Calculations on the point defect Sn_Ge (4-fold site) in Sr2MgAu4Ge3 in C222, #21 (1/9 substitution) with HSE12s yield a density of states within about 0.4 eV of the Fermi energy of 0.355 states/eV per atom.
Calculations on VW2Si6 in I4/mmm, #139 with r²SCAN yield a density of states within about 0.4 eV of the Fermi energy of 0.242 states/eV per atom.
Calculations on the point defect Va_O⁰ (2-fold site) in a sheet of WMo2O8 (supercell of 33 atoms) with AM05 yield a density of states within about 0.4 eV of the Fermi energy of 0.271 states/eV per atom.
Calculations on the point defect F_N in Zr4BN2 in Cmcm, #63 (1/12 substitution) with MGGAC yield a density of states within about 0.4 eV of the Fermi energy of 0.360 states/eV per atom.
With r²SCAN, we obtain for Al substituting for As (site 1 of 3) in Sr2AuCu3As4 in P-4m2 (1 in 16) a density of states within about 0.4 eV of the Fermi energy of 0.321 states/eV per atom.
With AM05, we obtain for P substituting for Ge (site 5 of 5) in Sn6CGe5 in P1 (1 in 10) a density of states within about 0.4 eV of the Fermi energy of 0.226 states/eV per atom.
With SCAN+rVV10, we obtain for the point defect As_Si in Y3Ag3Si2Ge in P31m, #157 (1/6 substitution) a density of states within about 0.4 eV of the Fermi energy of 0.194 states/eV per atom.
With r2SCAN+rVV10, we obtain for V7Rh in I4/mmm, #139 a density of states within about 0.4 eV of the Fermi energy of 0.952 states/eV per atom.
Calculations on the point defect Sc_Zr in Zr2Pd9Ge in P4/mmm, #123 (1/4 substitution) with GGA-PBEsol (remark: doubtful: the average over energy may be far from the value at the Fermi level itself, and can even change the other way) yield a density of states within about 0.4 eV of the Fermi energy of 0.266 states/eV per atom.
Calculations on the point defect N_C (site 4 of 6) in Sn2Si5C6Ge in R3m, #160 (1/18 substitution) with LDA yield a density of states within about 0.4 eV of the Fermi energy of 0.120 states/eV per atom.
With r2SCAN+SOC, we obtain for Ba2Mg2Ga in P-1, #2 a density of states within about 0.4 eV of the Fermi energy of 0.626 states/eV per atom.
Calculations on the point defect Hf_Nb in NbW2Ge2Si4 in Fmm2, #42 (1/4 substitution) with HSE yield a density of states within about 0.4 eV of the Fermi energy of 0.169 states/eV per atom.
With rev-vdW-DF2, we obtain for the point defect W_i⁰ in Cs2WClBr5 in I4mm, #107 (supercell of 36 atoms) a density of states within about 0.4 eV of the Fermi energy of 0.750 states/eV per atom.
Calculations on the point defect H_i⁰ in Sc3Ru2Ni in P4/mmm, #123 (supercell of 24 atoms) with v2-sregTM yield a density of states within about 0.4 eV of the Fermi energy of 0.452 states/eV per atom.
With LDA, we obtain for Sc4C2SbP in P-6m2, #187 a density of states within about 0.4 eV of the Fermi energy of 0.261 states/eV per atom.
Calculations on HfNbSeTe3 in Pm with r2SCAN+D3(BJ) yield a density of states within about 0.4 eV of the Fermi energy of 0.474 states/eV per atom.